Computed values

When tetragonal Cd₂SnSiAs₄ (I4̄) is calculated with PBEsol+D3(BJ) (remark: doubtful: the gap is so narrow that the bands may be inverted), the directionally averaged hole effective mass (harmonic mean) is 0.072 m0.
We ran SCAN on monoclinic CsRbLi₄Cl₆ (C2/m) and found that its directionally averaged hole effective mass (harmonic mean) is 1.214 m0.
We ran GGA-PBEsol on orthorhombic HgZn₄Se₃Te₂ (Imm2) and found that its directionally averaged hole effective mass (harmonic mean) is 0.119 m0, its Voigt–Reuss–Hill shear modulus is 22.87 GPa, its polycrystalline Young's modulus (Hill) is 60.36 GPa, its Poisson's ratio (Voigt–Reuss–Hill average) is 0.320 and its polycrystalline longitudinal sound velocity is 3.742 km/s.
When Ag6TeO6 (R-3) is calculated with TASK, the directionally averaged hole effective mass (harmonic mean) is 1.449 m0.
When InGa4As5 (Imm2) is calculated with r²SCAN, the directionally averaged hole effective mass (harmonic mean) is 0.105 m0.
When LuScS2BrCl (Pmm2) is calculated with r²SCAN, the directionally averaged hole effective mass (harmonic mean) is 0.653 m0.
When Al4P3As (P-4m2) is calculated with LDA (VWN), the directionally averaged hole effective mass (harmonic mean) is 0.327 m0.
We ran r²SCAN on MgCd5S4Te2 (P1) (remark: doubtful) and found that its directionally averaged hole effective mass (harmonic mean) is 0.622 m0.
We ran GGA-PBEsol on Hf2N2Te (Immm) and found that its directionally averaged hole effective mass (harmonic mean) is 0.652 m0, its Voigt–Reuss–Hill shear modulus is 55.92 GPa, its polycrystalline Young's modulus (Hill) is 146.1 GPa, its Poisson's ratio (Voigt–Reuss–Hill average) is 0.306 and its polycrystalline longitudinal sound velocity is 4.685 km/s.
When tetragonal KBiSn₂O₆ (P4mm) is calculated with r²SCAN (remark: doubtful), the directionally averaged hole effective mass (harmonic mean) is 1.863 m0.
We ran r²SCAN on orthorhombic Cu₂O₃ (Fdd2) (remark: doubtful) and found that its directionally averaged hole effective mass (harmonic mean) is 5.656 m0.
We ran TASK on tetragonal Ca₂AlBiO₆ (I4/m) (remark: doubtful) and found that its directionally averaged hole effective mass (harmonic mean) is 1.861 m0.